Relaxed structures from a DFT study of Al substituting for Cu at the Σ5 (210)[001] symmetric tilt grain boundary in fcc Cu; one Al atom per 0.14 nm² of boundary, pulled along its normal at 0 K with the lateral lattice held, 30-site bicrystal 3.6 Å across at its narrowest with boundaries 12 Å apart

They can include metastable forms, forms that only their symmetry keeps from distorting, and reference structures, such as a clean host or a free molecule. Many lattices were held, and may come from another functional. Learned potentials proposed many of the starting structures, and made any amorphous part.

A periodic cell (2 Al and 28 Cu atoms), relaxed in r2SCAN with the lattice held, which leaves a compressive stress of 2.2 GPa along z:
30
Lattice="3.5828 0 0 -1.7914 4.0057 0 0 0 24.735" pbc="T T T"
Al -0.891 3.929 0.007
Cu 0.9 2.385 1.158
Cu 2.69 0.805 1.742
Cu -0.892 3.25 2.61
Cu 0.897 1.612 3.444
Cu 2.688 0.023 4.2
Cu -0.896 2.418 4.999
Cu 0.895 0.802 5.806
Cu 0.894 3.2 6.576
Cu 2.685 1.584 7.382
Cu -0.899 3.979 8.182
Cu 0.892 2.39 8.937
Cu 2.681 0.752 9.771
Cu -0.901 3.196 10.642
Cu 0.889 1.616 11.223
Al 2.68 0.078 12.375
Cu 0.889 1.625 13.525
Cu -0.901 3.204 14.11
Cu 2.681 0.759 14.978
Cu 0.892 2.396 15.812
Cu -0.899 3.985 16.568
Cu 2.685 1.59 17.367
Cu 0.894 3.205 18.174
Cu 0.895 0.806 18.944
Cu -0.896 2.422 19.751
Cu 2.688 0.027 20.55
Cu 0.897 1.616 21.306
Cu -0.893 3.254 22.139
Cu 2.69 0.809 23.009
Cu 0.9 2.389 23.591

A periodic cell (2 Al and 28 Cu atoms), relaxed in r2SCAN with the lattice held, which leaves a tensile stress of 3.7 GPa along z:
30
Lattice="3.5828 0 0 -1.7914 4.0057 0 0 0 25.4771" pbc="T T T"
Al -0.889 3.879 0.007
Cu 0.905 2.317 1.183
Cu 2.695 0.732 1.839
Cu -0.886 3.184 2.698
Cu 0.903 1.57 3.543
Cu 0.903 3.991 4.338
Cu -0.889 2.395 5.152
Cu 0.902 0.795 5.974
Cu 0.9 3.203 6.778
Cu 2.69 1.603 7.6
Cu 0.897 0.007 8.415
Cu 0.896 2.426 9.208
Cu 2.684 0.812 10.054
Cu -0.899 3.264 10.915
Cu 0.89 1.678 11.569
Al 2.676 0.121 12.745
Cu 0.881 1.684 13.921
Cu -0.908 3.269 14.578
Cu 2.673 0.816 15.437
Cu 0.883 2.429 16.282
Cu 0.884 0.009 17.077
Cu 2.676 1.605 17.891
Cu 0.886 3.205 18.713
Cu 0.887 0.797 19.517
Cu -0.903 2.396 20.339
Cu 0.89 3.993 21.153
Cu 0.891 1.573 21.948
Cu -0.897 3.186 22.793
Cu 2.686 0.735 23.653
Cu 0.897 2.32 24.309

A periodic cell (2 Al and 28 Cu atoms), relaxed in r2SCAN with the lattice held, which leaves a tensile stress of 8.9 GPa along z:
30
Lattice="3.5828 0 0 -1.7914 4.0057 0 0 0 26.2191" pbc="T T T"
Al -0.887 3.868 0.005
Cu 0.901 2.29 1.208
Cu 2.69 0.698 1.936
Cu -0.892 3.15 2.79
Cu 0.897 1.556 3.646
Cu 0.897 3.977 4.474
Cu -0.896 2.389 5.307
Cu 0.895 0.798 6.143
Cu 0.893 3.214 6.978
Cu 2.684 1.623 7.814
Cu 0.891 0.035 8.647
Cu 0.891 2.457 9.475
Cu 2.681 0.863 10.331
Cu -0.901 3.316 11.185
Cu 0.888 1.723 11.913
Al 2.676 0.145 13.115
Cu 0.888 1.723 14.317
Cu -0.901 3.315 15.045
Cu 2.681 0.862 15.899
Cu 0.891 2.457 16.756
Cu 0.892 0.036 17.584
Cu 2.685 1.624 18.416
Cu 0.894 3.215 19.253
Cu 0.896 0.799 20.087
Cu -0.895 2.389 20.924
Cu 0.898 3.977 21.756
Cu 0.898 1.556 22.585
Cu -0.892 3.151 23.441
Cu 2.69 0.698 24.294
Cu 0.901 2.29 25.023

A periodic cell (2 Al and 28 Cu atoms), relaxed in r2SCAN with the lattice held, which leaves a tensile stress of 13.0 GPa along z:
30
Lattice="3.5828 0 0 -1.7914 4.0057 0 0 0 26.9612" pbc="T T T"
Al -0.883 3.867 0.004
Cu 0.903 2.273 1.233
Cu 2.693 0.673 2.031
Cu -0.89 3.123 2.884
Cu 0.9 1.543 3.752
Cu 0.899 3.964 4.609
Cu -0.894 2.381 5.463
Cu 0.897 0.795 6.314
Cu 0.894 3.215 7.179
Cu 2.685 1.63 8.029
Cu 0.893 0.047 8.882
Cu 0.891 2.468 9.741
Cu 2.682 0.889 10.607
Cu -0.9 3.34 11.461
Cu 0.89 1.74 12.257
Al 2.678 0.15 13.485
Cu 0.891 1.743 14.713
Cu -0.898 3.344 15.509
Cu 2.684 0.894 16.362
Cu 0.895 2.474 17.23
Cu 0.896 0.054 18.088
Cu 2.689 1.638 18.941
Cu 0.898 3.223 19.792
Cu 0.9 0.801 20.655
Cu -0.89 2.388 21.506
Cu 0.902 3.97 22.359
Cu 0.903 1.549 23.217
Cu -0.888 3.128 24.085
Cu 2.694 0.678 24.94
Cu 0.905 2.278 25.736

A periodic cell (2 Al and 28 Cu atoms), relaxed in r2SCAN with the lattice held, which leaves a tensile stress of 16.1 GPa along z:
30
Lattice="3.5828 0 0 -1.7914 4.0057 0 0 0 27.7032" pbc="T T T"
Al -0.88 3.885 0.002
Cu 0.906 2.277 1.257
Cu 2.695 0.668 2.122
Cu -0.886 3.113 2.98
Cu 0.905 1.542 3.856
Cu 0.903 3.96 4.742
Cu -0.889 2.379 5.616
Cu 0.901 0.794 6.482
Cu 0.899 3.217 7.37
Cu 2.69 1.632 8.236
Cu 0.897 0.051 9.11
Cu 0.895 2.469 9.996
Cu 2.685 0.898 10.875
Cu -0.896 3.343 11.73
Cu 0.893 1.734 12.597
Al 2.68 0.13 13.853
Cu 0.894 1.736 15.109
Cu -0.895 3.344 15.976
Cu 2.686 0.9 16.831
Cu 0.895 2.471 17.71
Cu 0.897 0.053 18.596
Cu 2.689 1.635 19.471
Cu 0.897 3.219 20.335
Cu 0.9 0.796 21.225
Cu -0.892 2.382 22.089
Cu 0.901 3.963 22.966
Cu 0.901 1.544 23.849
Cu -0.889 3.115 24.726
Cu 2.692 0.67 25.583
Cu 0.904 2.279 26.449

A periodic cell (2 Al and 28 Cu atoms), relaxed in r2SCAN with the lattice held, which leaves a tensile stress of 18.4 GPa along z:
30
Lattice="3.5828 0 0 -1.7914 4.0057 0 0 0 28.4453" pbc="T T T"
Al -0.88 3.908 -0.002
Cu 0.904 2.293 1.28
Cu 2.69 0.674 2.215
Cu -0.89 3.11 3.081
Cu 0.901 1.542 3.969
Cu 0.899 3.96 4.874
Cu -0.893 2.379 5.772
Cu 0.898 0.794 6.65
Cu 0.897 3.216 7.565
Cu 2.687 1.631 8.444
Cu 0.896 0.05 9.342
Cu 0.896 2.468 10.246
Cu 2.686 0.901 11.134
Cu -0.895 3.337 12
Cu 0.893 1.717 12.936
Al 2.676 0.101 14.22
Cu 0.893 1.716 15.503
Cu -0.894 3.334 16.44
Cu 2.686 0.899 17.303
Cu 0.895 2.466 18.193
Cu 0.897 0.048 19.098
Cu 2.69 1.63 19.995
Cu 0.897 3.215 20.874
Cu 0.898 0.793 21.789
Cu -0.892 2.378 22.667
Cu 0.901 3.959 23.565
Cu 0.902 1.542 24.47
Cu -0.889 3.109 25.36
Cu 2.692 0.673 26.224
Cu 0.904 2.292 27.159

A periodic cell (2 Al and 28 Cu atoms), relaxed in r2SCAN with the lattice held, which leaves a tensile stress of 19.7 GPa along z:
30
Lattice="3.5828 0 0 -1.7914 4.0057 0 0 0 29.1874" pbc="T T T"
Cu 0.902 2.326 1.309
Cu 2.691 0.693 2.322
Cu -0.888 3.117 3.195
Cu 0.904 1.548 4.095
Cu 0.903 3.962 5.02
Cu -0.889 2.38 5.937
Cu 0.903 0.792 6.828
Cu 0.904 3.212 7.764
Cu 2.696 1.625 8.656
Cu 0.906 0.04 9.572
Cu 0.904 2.455 10.497
Cu 2.694 0.887 11.397
Cu -0.887 3.309 12.27
Cu 0.899 1.678 13.28
Al 2.681 0.06 14.592
Cu 0.893 1.678 15.904
Cu -0.895 3.307 16.914
Cu 2.685 0.885 17.788
Cu 0.892 2.455 18.687
Cu 0.894 0.039 19.613
Cu 2.685 1.622 20.529
Cu 0.892 3.21 21.421
Cu 0.894 0.791 22.356
Cu -0.898 2.378 23.248
Cu 0.893 3.963 24.165
Cu 0.894 1.548 25.089
Cu -0.896 3.116 25.988
Cu 2.683 0.695 26.863
Cu 0.896 2.325 27.871
Al -0.887 3.944 29.177

A periodic cell (2 Al and 28 Cu atoms), relaxed in r2SCAN with the lattice held, which leaves a tensile stress of 20.2 GPa along z:
30
Lattice="3.5828 0 0 -1.7914 4.0057 0 0 0 29.9294" pbc="T T T"
Cu 0.894 2.367 1.334
Cu 2.688 0.719 2.431
Cu -0.894 3.128 3.315
Cu 0.899 1.554 4.23
Cu 0.9 3.966 5.168
Cu -0.891 2.379 6.103
Cu 0.902 0.787 7.01
Cu 0.903 3.203 7.959
Cu 2.696 1.612 8.867
Cu 0.905 0.025 9.802
Cu 0.906 2.438 10.739
Cu 2.697 0.865 11.654
Cu -0.884 3.275 12.535
Cu 0.906 1.63 13.63
Al 2.693 0.02 14.997
Cu 0.901 1.64 16.312
Cu -0.891 3.283 17.384
Cu 2.69 0.873 18.271
Cu 0.898 2.447 19.187
Cu 0.897 0.035 20.122
Cu 2.688 1.622 21.057
Cu 0.896 3.215 21.964
Cu 0.894 0.8 22.915
Cu -0.898 2.392 23.82
Cu 0.893 3.979 24.757
Cu 0.893 1.566 25.693
Cu -0.898 3.139 26.609
Cu 2.684 0.728 27.495
Cu 0.891 2.37 28.575
Al -0.899 3.983 29.906

A periodic cell (2 Al and 28 Cu atoms), relaxed in r2SCAN with the lattice held, which leaves a tensile stress of 20.2 GPa along z:
30
Lattice="3.5828 0 0 -1.7914 4.0057 0 0 0 30.3005" pbc="T T T"
Cu 0.9 2.4 1.345
Cu 2.697 0.74 2.501
Cu -0.888 3.142 3.383
Cu 0.903 1.565 4.306
Cu 0.903 3.977 5.241
Cu -0.889 2.388 6.183
Cu 0.903 0.794 7.096
Cu 0.902 3.208 8.048
Cu 2.694 1.614 8.96
Cu 0.902 0.025 9.902
Cu 0.902 2.437 10.84
Cu 2.694 0.86 11.762
Cu -0.889 3.261 12.643
Cu 0.903 1.602 13.809
Al 2.7 0.001 15.221
Cu 0.906 1.616 16.531
Cu -0.885 3.268 17.646
Cu 2.697 0.862 18.536
Cu 0.905 2.439 19.461
Cu 0.906 0.026 20.396
Cu 2.697 1.616 21.336
Cu 0.906 3.209 22.25
Cu 0.906 0.796 23.201
Cu -0.886 2.389 24.113
Cu 0.906 3.979 25.055
Cu 0.906 1.566 25.99
Cu -0.885 3.143 26.914
Cu 2.699 0.738 27.804
Cu 0.901 2.391 28.927
Al -0.903 4.005 30.253

A periodic cell (2 Al and 28 Cu atoms), relaxed in PBEsol with the lattice held, which leaves a compressive stress of 2.6 GPa along z:
30
Lattice="3.5692 0 0 -1.7846 3.9905 0 0 0 24.6412" pbc="T T T"
Al -0.89 3.921 -0.002
Cu 0.894 2.385 1.148
Cu 2.677 0.81 1.731
Cu -0.892 3.241 2.597
Cu 0.892 1.609 3.423
Cu 2.676 0.023 4.177
Cu -0.895 2.407 4.973
Cu 0.889 0.797 5.774
Cu 0.889 3.185 6.542
Cu 2.673 1.574 7.344
Cu -0.898 3.958 8.14
Cu 0.887 2.373 8.893
Cu 2.67 0.74 9.719
Cu -0.899 3.171 10.587
Cu 0.884 1.596 11.167
Al 2.669 0.065 12.318
Cu 0.884 1.605 13.468
Cu -0.899 3.181 14.052
Cu 2.67 0.749 14.917
Cu 0.887 2.38 15.743
Cu -0.897 3.965 16.498
Cu 2.673 1.58 17.293
Cu 0.889 3.19 18.095
Cu 0.889 0.802 18.863
Cu -0.895 2.412 19.664
Cu 2.676 0.027 20.46
Cu 0.891 1.612 21.214
Cu -0.891 3.243 22.04
Cu 2.677 0.811 22.907
Cu 0.894 2.387 23.489

A periodic cell (2 Al and 28 Cu atoms), relaxed in PBEsol with the lattice held, which leaves a tensile stress of 3.5 GPa along z:
30
Lattice="3.5692 0 0 -1.7846 3.9905 0 0 0 25.3805" pbc="T T T"
Al -0.896 3.879 -0.002
Cu 0.887 2.321 1.173
Cu 2.669 0.74 1.831
Cu -0.899 3.177 2.687
Cu 0.884 1.57 3.524
Cu 0.884 3.979 4.316
Cu -0.902 2.388 5.127
Cu 0.882 0.794 5.943
Cu 0.881 3.192 6.744
Cu 2.665 1.598 7.56
Cu 0.879 0.007 8.371
Cu 0.879 2.416 9.164
Cu 2.661 0.808 10
Cu -0.907 3.246 10.857
Cu 0.876 1.665 11.513
Al 2.658 0.11 12.689
Cu 0.875 1.668 13.864
Cu -0.908 3.249 14.522
Cu 2.661 0.811 15.377
Cu 0.879 2.419 16.214
Cu 0.879 0.01 17.006
Cu 2.665 1.601 17.817
Cu 0.881 3.195 18.633
Cu 0.882 0.798 19.435
Cu -0.902 2.392 20.251
Cu 0.883 3.983 21.062
Cu 0.884 1.574 21.853
Cu -0.899 3.182 22.691
Cu 2.669 0.744 23.546
Cu 0.887 2.326 24.203

A periodic cell (2 Al and 28 Cu atoms), relaxed in PBEsol with the lattice held, which leaves a tensile stress of 8.8 GPa along z:
30
Lattice="3.5692 0 0 -1.7846 3.9905 0 0 0 26.1197" pbc="T T T"
Al -0.895 3.86 0
Cu 0.886 2.287 1.203
Cu 2.669 0.699 1.93
Cu -0.9 3.138 2.782
Cu 0.883 1.548 3.629
Cu 0.883 3.958 4.455
Cu -0.903 2.375 5.284
Cu 0.881 0.79 6.115
Cu 0.879 3.196 6.946
Cu 2.663 1.611 7.777
Cu 0.877 0.027 8.606
Cu 0.876 2.438 9.432
Cu 2.66 0.849 10.278
Cu -0.909 3.287 11.132
Cu 0.874 1.699 11.858
Al 2.656 0.127 13.06
Cu 0.875 1.7 14.262
Cu -0.907 3.289 14.989
Cu 2.661 0.85 15.842
Cu 0.878 2.44 16.689
Cu 0.879 0.03 17.515
Cu 2.665 1.612 18.343
Cu 0.881 3.197 19.174
Cu 0.882 0.792 20.005
Cu -0.902 2.377 20.837
Cu 0.884 3.96 21.665
Cu 0.885 1.549 22.491
Cu -0.898 3.139 23.338
Cu 2.67 0.7 24.191
Cu 0.888 2.288 24.918

A periodic cell (2 Al and 28 Cu atoms), relaxed in PBEsol with the lattice held, which leaves a tensile stress of 13.0 GPa along z:
30
Lattice="3.5692 0 0 -1.7846 3.9905 0 0 0 26.8589" pbc="T T T"
Cu 0.882 2.269 1.225
Cu 2.664 0.674 2.021
Cu -0.904 3.109 2.874
Cu 0.88 1.534 3.731
Cu 0.879 3.945 4.586
Cu -0.907 2.367 5.435
Cu 0.878 0.786 6.28
Cu 0.875 3.197 7.139
Cu 2.66 1.617 7.984
Cu 0.874 0.039 8.833
Cu 0.873 2.449 9.687
Cu 2.657 0.874 10.545
Cu -0.911 3.309 11.398
Cu 0.872 1.713 12.194
Al 2.653 0.124 13.424
Cu 0.875 1.712 14.654
Cu -0.907 3.308 15.45
Cu 2.661 0.872 16.303
Cu 0.877 2.448 17.161
Cu 0.878 0.037 18.015
Cu 2.664 1.615 18.864
Cu 0.88 3.195 19.709
Cu 0.882 0.785 20.568
Cu -0.902 2.365 21.413
Cu 0.884 3.943 22.262
Cu 0.884 1.532 23.117
Cu -0.9 3.108 23.974
Cu 2.669 0.672 24.827
Cu 0.886 2.268 25.623
Al -0.896 3.857 26.854

A periodic cell (2 Al and 28 Cu atoms), relaxed in PBEsol with the lattice held, which leaves a tensile stress of 16.3 GPa along z:
30
Lattice="3.5692 0 0 -1.7846 3.9905 0 0 0 27.5982" pbc="T T T"
Cu 0.888 2.275 1.25
Cu 2.67 0.67 2.112
Cu -0.897 3.1 2.968
Cu 0.887 1.533 3.838
Cu 0.886 3.942 4.717
Cu -0.899 2.365 5.587
Cu 0.885 0.786 6.447
Cu 0.884 3.199 7.33
Cu 2.668 1.62 8.19
Cu 0.883 0.044 9.061
Cu 0.882 2.453 9.94
Cu 2.665 0.885 10.81
Cu -0.903 3.315 11.666
Cu 0.879 1.711 12.529
Al 2.656 0.107 13.788
Cu 0.876 1.711 15.048
Cu -0.906 3.315 15.913
Cu 2.661 0.886 16.769
Cu 0.877 2.453 17.638
Cu 0.878 0.044 18.519
Cu 2.663 1.62 19.388
Cu 0.879 3.199 20.247
Cu 0.88 0.786 21.132
Cu -0.905 2.365 21.991
Cu 0.882 3.942 22.86
Cu 0.881 1.533 23.74
Cu -0.902 3.1 24.609
Cu 2.666 0.671 25.465
Cu 0.884 2.275 26.329
Al -0.893 3.879 27.588

A periodic cell (2 Al and 28 Cu atoms), relaxed in PBEsol with the lattice held, which leaves a tensile stress of 18.6 GPa along z:
30
Lattice="3.5692 0 0 -1.7846 3.9905 0 0 0 28.3374" pbc="T T T"
Cu 0.886 2.29 1.275
Cu 2.668 0.677 2.205
Cu -0.899 3.098 3.068
Cu 0.885 1.534 3.949
Cu 0.884 3.941 4.85
Cu -0.901 2.364 5.741
Cu 0.883 0.784 6.613
Cu 0.883 3.196 7.522
Cu 2.668 1.616 8.395
Cu 0.882 0.039 9.286
Cu 0.882 2.447 10.187
Cu 2.666 0.881 11.068
Cu -0.902 3.301 11.931
Cu 0.881 1.687 12.864
Al 2.656 0.075 14.156
Cu 0.88 1.686 15.443
Cu -0.902 3.299 16.375
Cu 2.665 0.878 17.237
Cu 0.882 2.443 18.119
Cu 0.882 0.036 19.02
Cu 2.667 1.612 19.91
Cu 0.883 3.192 20.784
Cu 0.884 0.781 21.691
Cu -0.9 2.36 22.564
Cu 0.886 3.937 23.455
Cu 0.886 1.53 24.357
Cu -0.898 3.094 25.237
Cu 2.669 0.673 26.1
Cu 0.885 2.287 27.034
Al -0.892 3.901 28.325

A periodic cell (2 Al and 28 Cu atoms), relaxed in PBEsol with the lattice held, which leaves a tensile stress of 19.9 GPa along z:
30
Lattice="3.5692 0 0 -1.7846 3.9905 0 0 0 29.0767" pbc="T T T"
Cu 0.881 2.32 1.302
Cu 2.665 0.697 2.308
Cu -0.903 3.104 3.18
Cu 0.881 1.538 4.074
Cu 0.88 3.942 4.992
Cu -0.905 2.363 5.903
Cu 0.88 0.78 6.789
Cu 0.88 3.188 7.717
Cu 2.665 1.605 8.605
Cu 0.88 0.026 9.514
Cu 0.88 2.431 10.432
Cu 2.664 0.864 11.327
Cu -0.903 3.272 12.199
Cu 0.879 1.65 13.201
Al 2.659 0.036 14.517
Cu 0.88 1.65 15.842
Cu -0.904 3.274 16.848
Cu 2.664 0.866 17.72
Cu 0.88 2.433 18.613
Cu 0.881 0.029 19.533
Cu 2.666 1.607 20.443
Cu 0.881 3.19 21.328
Cu 0.881 0.782 22.258
Cu -0.904 2.365 23.144
Cu 0.882 3.943 24.054
Cu 0.881 1.539 24.972
Cu -0.902 3.106 25.866
Cu 2.665 0.697 26.739
Cu 0.882 2.32 27.738
Al -0.9 3.934 29.05

A periodic cell (2 Al and 28 Cu atoms), relaxed in PBEsol with the lattice held, which leaves a tensile stress of 20.5 GPa along z:
30
Lattice="3.5692 0 0 -1.7846 3.9905 0 0 0 29.8159" pbc="T T T"
Cu 0.878 2.359 1.342
Cu 2.658 0.725 2.418
Cu -0.91 3.12 3.297
Cu 0.875 1.549 4.209
Cu 0.875 3.951 5.137
Cu -0.91 2.367 6.064
Cu 0.875 0.781 6.967
Cu 0.875 3.184 7.908
Cu 2.66 1.598 8.811
Cu 0.875 0.015 9.738
Cu 0.875 2.417 10.667
Cu 2.659 0.845 11.579
Cu -0.911 3.242 12.459
Cu 0.876 1.607 13.532
Al 0.883 3.987 14.891
Cu 0.878 1.607 16.251
Cu -0.905 3.242 17.324
Cu 2.662 0.845 18.204
Cu 0.879 2.416 19.117
Cu 0.878 0.016 20.045
Cu 2.664 1.598 20.972
Cu 0.879 3.186 21.875
Cu 0.879 0.781 22.817
Cu -0.906 2.369 23.719
Cu 0.878 3.951 24.646
Cu 0.879 1.549 25.574
Cu -0.906 3.121 26.487
Cu 2.663 0.724 27.367
Cu 0.879 2.359 28.438
Al -0.904 3.97 29.793

A periodic cell (2 Al and 28 Cu atoms), relaxed in PBEsol with the lattice held, which leaves a tensile stress of 20.7 GPa along z:
30
Lattice="3.5692 0 0 -1.7846 3.9905 0 0 0 30.5551" pbc="T T T"
Cu 0.875 2.4 1.397
Cu 2.662 0.75 2.556
Cu -0.909 3.134 3.439
Cu 0.875 1.558 4.366
Cu 0.875 3.958 5.296
Cu -0.911 2.372 6.238
Cu 0.874 0.782 7.15
Cu 0.874 3.182 8.101
Cu 2.659 1.592 9.014
Cu 0.874 0.006 9.957
Cu 0.874 2.407 10.886
Cu 2.659 0.83 11.814
Cu -0.912 3.216 12.701
Cu 0.874 1.567 13.846
Al 0.886 3.954 15.249
Cu 0.874 1.564 16.674
Cu -0.911 3.215 17.83
Cu 2.659 0.83 18.713
Cu 0.875 2.407 19.643
Cu 0.875 0.006 20.572
Cu 2.66 1.592 21.512
Cu 0.876 3.185 22.428
Cu 0.875 0.783 23.378
Cu -0.909 2.372 24.29
Cu 0.876 3.958 25.231
Cu 0.875 1.558 26.162
Cu -0.908 3.134 27.089
Cu 2.662 0.748 27.977
Cu 0.874 2.395 29.115
Al 0.856 0.008 30.51

A periodic cell (2 Al and 28 Cu atoms), relaxed in PBEsol with the lattice held, which leaves a tensile stress of 20.8 GPa along z:
30
Lattice="3.5692 0 0 -1.7846 3.9905 0 0 0 30.7399" pbc="T T T"
Cu 0.871 2.411 1.415
Cu 2.671 0.755 2.602
Cu -0.903 3.137 3.482
Cu 0.883 1.559 4.414
Cu 0.881 3.959 5.344
Cu -0.903 2.373 6.287
Cu 0.88 0.783 7.203
Cu 0.881 3.184 8.153
Cu 2.665 1.594 9.07
Cu 0.88 0.007 10.012
Cu 0.881 2.409 10.942
Cu 2.665 0.832 11.874
Cu -0.907 3.216 12.765
Cu 0.886 1.566 13.913
Al 0.916 3.953 15.303
Cu 0.883 1.553 16.779
Cu -0.914 3.207 17.967
Cu 2.658 0.825 18.845
Cu 0.874 2.403 19.778
Cu 0.874 0.003 20.706
Cu 2.659 1.589 21.651
Cu 0.875 3.179 22.565
Cu 0.874 0.778 23.516
Cu -0.91 2.367 24.433
Cu 0.874 3.955 25.376
Cu 0.875 1.552 26.305
Cu -0.91 3.13 27.237
Cu 2.662 0.746 28.128
Cu 0.867 2.396 29.278
Al 0.835 0.009 30.678

A periodic cell (2 Al and 28 Cu atoms), relaxed in RPBE with the lattice held, which leaves a compressive stress of 1.2 GPa along z:
30
Lattice="3.6801 0 0 -1.84 4.1144 0 0 0 25.4065" pbc="T T T"
Al -0.917 4.025 0.003
Cu 0.921 2.454 1.183
Cu 2.759 0.824 1.768
Cu -0.92 3.335 2.67
Cu 0.918 1.653 3.528
Cu 2.758 0.021 4.305
Cu -0.923 2.483 5.129
Cu 0.916 0.824 5.956
Cu 0.916 3.288 6.753
Cu 2.756 1.629 7.58
Cu -0.926 4.091 8.404
Cu 0.914 2.458 9.182
Cu 2.752 0.776 10.04
Cu -0.927 3.287 10.94
Cu 0.911 1.657 11.526
Al 2.751 0.079 12.706
Cu 0.912 1.654 13.886
Cu -0.926 3.283 14.472
Cu 2.753 0.772 15.373
Cu 0.915 2.454 16.231
Cu -0.925 4.087 17.008
Cu 2.757 1.625 17.832
Cu 0.917 3.283 18.66
Cu 0.918 0.818 19.456
Cu -0.922 2.476 20.284
Cu 2.76 0.014 21.108
Cu 0.92 1.647 21.884
Cu -0.918 3.328 22.743
Cu 2.762 0.817 23.643
Cu 0.923 2.446 24.231

A periodic cell (2 Al and 28 Cu atoms), relaxed in RPBE with the lattice held, which leaves a tensile stress of 3.4 GPa along z:
30
Lattice="3.6801 0 0 -1.84 4.1144 0 0 0 26.1687" pbc="T T T"
Al -0.917 3.985 0.002
Cu 0.921 2.387 1.206
Cu 2.759 0.752 1.869
Cu -0.92 3.27 2.759
Cu 0.918 1.613 3.629
Cu 0.918 4.097 4.446
Cu -0.924 2.458 5.286
Cu 0.916 0.816 6.129
Cu 0.915 3.29 6.96
Cu 2.754 1.648 7.803
Cu 0.913 0.009 8.642
Cu 0.913 2.494 9.46
Cu 2.751 0.836 10.329
Cu -0.928 3.354 11.22
Cu 0.91 1.718 11.883
Al 2.749 0.119 13.086
Cu 0.911 1.717 14.29
Cu -0.927 3.353 14.953
Cu 2.752 0.835 15.844
Cu 0.913 2.491 16.713
Cu 0.914 0.006 17.531
Cu 2.755 1.644 18.37
Cu 0.916 3.287 19.213
Cu 0.917 0.812 20.044
Cu -0.922 2.455 20.888
Cu 0.919 4.094 21.727
Cu 0.92 1.609 22.544
Cu -0.919 3.266 23.414
Cu 2.76 0.748 24.304
Cu 0.922 2.384 24.968

A periodic cell (2 Al and 28 Cu atoms), relaxed in RPBE with the lattice held, which leaves a tensile stress of 7.3 GPa along z:
30
Lattice="3.6801 0 0 -1.84 4.1144 0 0 0 26.9309" pbc="T T T"
Al -0.911 3.97 -0.003
Cu 0.927 2.353 1.225
Cu 2.765 0.71 1.961
Cu -0.914 3.228 2.849
Cu 0.925 1.59 3.728
Cu 0.924 4.076 4.58
Cu -0.918 2.444 5.44
Cu 0.922 0.81 6.298
Cu 0.92 3.291 7.161
Cu 2.759 1.657 8.02
Cu 0.917 0.025 8.879
Cu 0.916 2.51 9.732
Cu 2.754 0.872 10.611
Cu -0.925 3.39 11.499
Cu 0.913 1.746 12.235
Al 2.748 0.123 13.463
Cu 0.91 1.738 14.691
Cu -0.928 3.383 15.427
Cu 2.75 0.864 16.314
Cu 0.912 2.502 17.194
Cu 0.913 0.017 18.047
Cu 2.754 1.648 18.906
Cu 0.914 3.283 19.765
Cu 0.916 0.801 20.627
Cu -0.923 2.435 21.486
Cu 0.918 4.067 22.345
Cu 0.92 1.582 23.198
Cu -0.918 3.22 24.077
Cu 2.761 0.703 24.965
Cu 0.924 2.346 25.7

A periodic cell (2 Al and 28 Cu atoms), relaxed in RPBE with the lattice held, which leaves a tensile stress of 10.4 GPa along z:
30
Lattice="3.6801 0 0 -1.84 4.1144 0 0 0 27.6931" pbc="T T T"
Al -0.913 3.98 -0.002
Cu 0.923 2.342 1.25
Cu 2.761 0.689 2.058
Cu -0.918 3.203 2.948
Cu 0.921 1.578 3.836
Cu 0.92 4.062 4.721
Cu -0.921 2.434 5.602
Cu 0.918 0.803 6.476
Cu 0.916 3.288 7.368
Cu 2.756 1.657 8.242
Cu 0.914 0.029 9.123
Cu 0.913 2.513 10.007
Cu 2.752 0.888 10.897
Cu -0.926 3.402 11.786
Cu 0.912 1.75 12.593
Al 2.746 0.112 13.845
Cu 0.909 1.75 15.097
Cu -0.929 3.403 15.904
Cu 2.75 0.889 16.793
Cu 0.911 2.514 17.683
Cu 0.912 0.03 18.567
Cu 2.753 1.659 19.448
Cu 0.914 3.289 20.322
Cu 0.916 0.805 21.214
Cu -0.923 2.436 22.088
Cu 0.917 4.064 22.969
Cu 0.919 1.58 23.854
Cu -0.921 3.206 24.743
Cu 2.759 0.691 25.632
Cu 0.92 2.344 26.44

A periodic cell (2 Al and 28 Cu atoms), relaxed in RPBE with the lattice held, which leaves a tensile stress of 12.7 GPa along z:
30
Lattice="3.6801 0 0 -1.84 4.1144 0 0 0 28.4553" pbc="T T T"
Cu 0.917 2.359 1.27
Cu 2.755 0.696 2.152
Cu -0.924 3.204 3.044
Cu 0.916 1.585 3.944
Cu 0.914 4.068 4.856
Cu -0.926 2.441 5.76
Cu 0.914 0.81 6.649
Cu 0.912 3.296 7.568
Cu 2.752 1.665 8.457
Cu 0.911 0.038 9.36
Cu 0.911 2.52 10.272
Cu 2.75 0.903 11.171
Cu -0.927 3.408 12.063
Cu 0.91 1.747 12.946
Al 2.743 0.092 14.222
Cu 0.911 1.746 15.498
Cu -0.928 3.407 16.38
Cu 2.751 0.901 17.272
Cu 0.91 2.518 18.172
Cu 0.912 0.036 19.083
Cu 2.752 1.662 19.986
Cu 0.912 3.293 20.877
Cu 0.914 0.808 21.794
Cu -0.926 2.438 22.684
Cu 0.914 4.066 23.587
Cu 0.915 1.583 24.499
Cu -0.925 3.201 25.399
Cu 2.754 0.695 26.29
Cu 0.916 2.357 27.174
Al -0.915 4.011 28.45

A periodic cell (2 Al and 28 Cu atoms), relaxed in RPBE with the lattice held, which leaves a tensile stress of 14.3 GPa along z:
30
Lattice="3.6801 0 0 -1.84 4.1144 0 0 0 29.2175" pbc="T T T"
Cu 0.911 2.38 1.293
Cu 2.748 0.708 2.252
Cu -0.929 3.204 3.154
Cu 0.911 1.587 4.06
Cu 0.909 4.069 4.998
Cu -0.93 2.441 5.922
Cu 0.909 0.808 6.827
Cu 0.909 3.292 7.77
Cu 2.748 1.66 8.673
Cu 0.907 0.032 9.598
Cu 0.906 2.512 10.536
Cu 2.745 0.896 11.443
Cu -0.932 3.391 12.345
Cu 0.905 1.718 13.301
Al 2.735 0.053 14.6
Cu 0.908 1.718 15.902
Cu -0.929 3.39 16.86
Cu 2.747 0.895 17.762
Cu 0.908 2.51 18.669
Cu 0.909 0.03 19.606
Cu 2.75 1.658 20.531
Cu 0.91 3.29 21.434
Cu 0.911 0.807 22.379
Cu -0.93 2.439 23.281
Cu 0.911 4.066 24.206
Cu 0.912 1.588 25.143
Cu -0.928 3.202 26.052
Cu 2.75 0.708 26.952
Cu 0.912 2.381 27.912
Al -0.916 4.047 29.209
